DFT results

Compound; Symmetry; Case; Theory; Remark; Result
MnFeCo5; P2/m; -; PBEsol; doubtful; magnetization M 1.10 μ_B/atom
orthorhombic AlAuPr; Pnma; -; PBEsol; -; magnetization M 0.77 μ_B/atom
tetragonal GaCo3 (100) surface; I4/mmm; film 5.4 angstroms in thickness; r²SCAN; -; "average distance from each atom to its closest neighbor 2.476 Å; film thickness t from the outermost nuclear positions 3.957 Å; minimum interatomic distance 2.461 Å"
Ta4AuC3; P63/mmc; In substituting for Au, 25% In; HSE12s; -; electronic DOS in a window of about ±0.4 eV centered on the Fermi energy 0.307 states/eV per atom
monoclinic VNb5 (100) surface; C2/m; film 4.8 angstroms in thickness; HSE06; -; work function φ 3.62 eV
tetragonal CdNa2SiSe4; I-42m; -; PBEsol; -; "directional harmonic mean hole mass ⟨1/m_h*⟩⁻¹ 0.875 m_e; G_H 12.55 GPa; Hill Young's modulus E_H 32.99 GPa; stiffness matrix element C11 39.51 GPa; stiffness matrix element C12 25.18 GPa"
trigonal Zr6N6TeS2; P-31m; -; r²SCAN+SOC; -; ΔH_f -1.83 eV/atom
hexagonal YSeF; P-6m2; -; PBEsol; -; ΔH_f -2.91 eV/atom
orthorhombic Cu6NiPt5 (001) surface; Immm; film 5.7 angstroms in thickness; HSE06; doubtful: it includes the strain energy of another functional's geometry; E_surf 1.53 J m⁻²
ZrAg2In; Fm-3m; (110) surface, 4.7 Å film; HSE06; -; work function φ 3.89 eV
monoclinic BiRuO4 (001) surface; P2_1/c; film 11.0 angstroms in thickness; LDA; -; work function φ 5.20 eV
cubic Rh3Nb; Pm-3m; -; SevenNet-l3i5 (machine-learned potential); -; ΔH_f -0.52 eV/atom
tetragonal GaIn8Ca2; P4/mmm; neutral V_In defect (site 2 of 3), supercell size: 33 atoms, reference: pure elements; MACE-MPA-0 (machine-learned potential); -; E_f 0.78 eV
monoclinic Pt4SSe6Te; Cm; neutral V_Se defect (site 4 of 6), 24-site supercell; r²SCAN+rVV10; -; electronic DOS in a window of about ±0.4 eV centered on the Fermi energy 0.272 states/eV per atom
tetragonal ReLaK2N4; I-4; -; optPBE-vdW; -; effective mass of electrons 0.93 m_e
orthorhombic SnZn4Au3Ba2; C222; neutral Sn_Au defect (4-fold site), supercell size: 30 atoms, reference: pure elements; r²SCAN; -; E_f 0.14 eV
triclinic In2Te5; P1; Si_In defect (site 2 of 2), 1 out of 8; r²SCAN+D3(BJ); -; "a 4.386 Å; cell parameter along the b axis 8.484 Å; unit cell dimension c 13.61 Å; average distance from the impurity site to the 4 nearest atoms 2.569 Å; relative change in volume per atom -0.905 %"
cubic InPt4Sr; F-43m; -; PBEsol; -; electronic DOS in a window of about ±0.4 eV centered on the Fermi energy 0.410 states/eV per atom
monoclinic Ga2In2SSe3; Pm; neutral Se_S defect (next to 3 Ga), 32-site supercell; r²SCAN+D4; -; "calculated maximum gap around the Fermi energy 1.131 eV; calculated energy gap between occupied and unoccupied states 1.131 eV"
rhombohedral Sn4AgAu2; R-3m; Ga_Sn defect (4-fold site), Ga doping level: 6.25%; LDA; -; electronic DOS in a window of about ±0.4 eV centered on the Fermi energy 0.392 states/eV per atom
VSe; Cmcm; W substituting for V, 1 in 16; MACE-MPA-0 (machine-learned potential); doubtful; ΔE_sub 0.94 eV
triclinic Al2ZnAu8 (001) surface; P-1; film 13.2 angstroms in thickness; HSE06; doubtful: it includes the strain energy of another functional's geometry; E_surf 0.94 J m⁻²
monoclinic V2AgNaO4F4; P2/c; Zr_V defect, 1 out of 8; PBE0; -; "calculated energy gap between occupied and unoccupied states 2.106 eV; net spin magnetisation per cell 1 μB; maximum local spin moment 0.420 μB"
PdNi2Se2; C2/m; Pt substituting for Ni, 1 in 16; r²SCAN; -; ΔE_sub 0.48 eV